tetragonal Ga3NP2 (I-4m2, #119) / r2SCAN meta-GGA / energy at which optical absorption first reaches 10 per micrometre: 2.314 eV / spectral reflectance at 589 nm: 29.73 % / refractive index at 589 nm: 3.367 / optical extinction coefficient at a wavelength of 589 nm: 0.310 / refractive index at 193 nm: 2.113 / optical extinction coefficient at a wavelength of 193 nm: 2.973
cubic Cu6SnO8 (Fm-3m, #225), V_O^{0}, 30-atom cell, from the pure elements / DFT (PBEsol) / formation enthalpy: 2.26 eV
Ir4Al (I4/m), (110) surface, 8.5 Å film / r2SCAN meta-GGA / surface energy γ: 3.05 J/m2
monoclinic CdS (Cm, #8) / HSE06 hybrid DFT / calculated band gap: 2.22 eV; vs lab value: CdS (P63mc): band gap = 2.4 eV (bulk)
monoclinic Hf3Pt2Se10 (C2/m, #12), 2D sheet, 1 layer / HSEsol / E_vac − E_CBM: 4.48 eV
tetragonal KPrTe4 (P4/nbm, #125) / GAM / electronic density of states near the Fermi level (within about 0.4 eV): 1.419 states/eV per atom / largest local magnetic moment (spin contribution): 2.262 Bohr magnetons
hexagonal Ti5Si3, Sn_Si, 1 in 12 / DFT (PBEsol) / substitutional energy: 1.45 eV
(001) monoclinic Hf2Mo2C3 surface (C2/m, #12), 10.4 Å film / r2SCAN meta-GGA / ⟨d_NN⟩: 2.095 Å / film thickness measured between the outermost atomic centers: 8.674 Å / smallest interatomic separation: 1.936 Å
Nb2RuAl3, thin film exposing the (10-10) face, about 13 Å thick (on the ordered crystal's own axes), with Ti for the outermost Al / HSE06 hybrid DFT / electronic density of states near the Fermi level (within about 0.2 eV): 0.496 states/eV per atom
Mg3Al2SiO8 (Cm) / r2SCAN meta-GGA / hole eff. mass (directional harmonic avg.): 3.453 m_e
tetragonal Pt2Si, Zn_Pt, 3.12% Zn / r2SCAN meta-GGA / electronic density of states near the Fermi level (within about 0.4 eV): 0.284 states/eV per atom
monoclinic Sc4SbTe4 (C2/m, #12), V_Te^{0} (4-fold site), 27-atom cell / M06-SX / electronic density of states near the Fermi level (within about 0.4 eV): 0.315 states/eV per atom
trigonal CsVS2O8 (P-3, #147), neutral antisite vanadium on the sulfur sublattice, 36-atom cell, from the pure elements / HSE06 hybrid DFT (remark: doubtful: it includes the strain energy of another functional's geometry) / formation enthalpy: -2.00 eV
(11-20) hexagonal ordered ZrSb0.5P0.5 surface (P6_3/mmc, #194), 7.6 Å film / r2SCAN meta-GGA / workfunction: 4.03 eV
tetragonal Cs3KV4N8 (P-4m2, #115) / WC / formation energy per atom: -1.15 eV per atom
AlGa3Te10 (P1) / r²SCAN0 (remark: doubtful: it includes the strain energy of another functional's geometry) / ΔE_mix vs. C2/m Al2Te5 and C2/m Ga2Te5: 0.495 meV per atom